Simulation summary

Crystal	Symmetry	Theory	Mean atomic volume [Å^3/atom]
cubic Li<sub>4</sub>V<sub>4</sub>Os<sub>4</sub>SnPb<sub>3</sub>	P-43m, No. 215	SOGGA	15.0
rhombohedral Ti<sub>2</sub>Ni<sub>2</sub>Zn<sub>3</sub>	R-3m, No. 166	r2SCAN+rVV10	13.6